the reaction cyclo[CH(SiCl2)CHCHCHCH]* → (Cp)* + SiCl2* on Si/Ti-terminated C54-TiSi2(131) (axes a < b < c) by RPBE//rev-vdW-DF2 (remark: not checked against measurements) -> ΔE of reaction with adsorbates at infinite separation -1.45 eV